Simulation summary

Crystal, Space group, Theory, Volume [Å3/atom]
Ba2Sr2AsPH2, P21/m, r2SCAN+rVV10, 26.9